At the r2SCAN+rVV10//rev-vdW-DF2 level, PF adsorbed on Al/Ir-terminated IrAl(110) (remark: the same calculation in rev-vdW-DF2 missed its lab check; an adsorbate has partly split) shows a formation energy (gas-phase references: HF, PH3, H2) of -2.11 eV.

According to r2SCAN+rVV10//rev-vdW-DF2, CHCN* on Si-terminated NiSi2(111) (remark: the same calculation in rev-vdW-DF2 missed its lab check) has a formation energy (gas-phase references: CH4, NH3, H2) of 3.96 eV.

According to HSE06 (relaxed in HSE06), amorphous indium gallium zinc oxide (In:Ga:Zn = 3:1:1 in atomic ratio) with interstitial oxygen (at a site where it rests at charge 0 as a peroxide ion, with O bonded to Zn at 1.96 Å, In at 2.22 Å, In at 2.26 Å, and O bonded to Ga at 2.03 Å, Zn at 2.05 Å, In at 2.59 Å, Fermi level at the conduction band minimum, against ½O2) (remark: a learned potential made the glass; not checked against measurements, and a related check on crystals missed; one site in one model; a lower form of another sort isn't counted) has an E^f (q = -1) of 0.39 eV.

At the rev-vdW-DF2 level, adsorbed WHOF3 on W(110) (remark: this method missed its lab check; some starts fell apart, so it may be short-lived) shows a ΔE_form (ref. W(s), HF(g), H2O(g), H2(g)) of -4.30 eV.

At the optB88-vdW//rev-vdW-DF2 level, adsorbed Zn(C2H5) on Ir(111) (remark: the same calculation in rev-vdW-DF2 missed its lab check) shows a formation energy relative to Zn(s), CH4(g) and H2(g) of 0.33 eV.

According to RPBE//rev-vdW-DF2, adsorbed CHNC on Ru(0001) (remark: the same calculation in rev-vdW-DF2 missed its lab check) has a formation energy (gas-phase references: CH4, NH3, H2) of 4.08 eV.

According to HSE06 (relaxed in HSE06), chlorine substituting for oxygen in amorphous indium gallium zinc oxide (In:Ga:Zn = 1:1:4) (fourfold oxygen site, Zn–O bonds of 1.94, 1.99, 2.01 and 2.02 Å before substitution, ε_F at the CBM, ½Cl2 and ½O2 as references) (remark: a learned potential made the glass; not checked against measurements; one site in one model; may include the glass's own relaxation) has an E^f (q = +1) of 0.83 eV and an E^f (q = -1) of 2.49 eV.

At the HSE06 (relaxed in HSE06) level, N on O's site in amorphous In-Ga-Zn oxide (In:Ga:Zn = 4:2:3) (at an O site originally bonded to In at 2.05 Å, In at 2.10 Å, In at 2.11 Å, Fermi level at the conduction band minimum, against ½N2 and ½O2) (remark: a learned potential made the glass; not checked against measurements, and a related check on crystals missed; one site in one model) shows an E^f (q = +1) of 5.59 eV, an E^f (q = 0) of 4.48 eV and an E^f (q = -1) of 4.30 eV.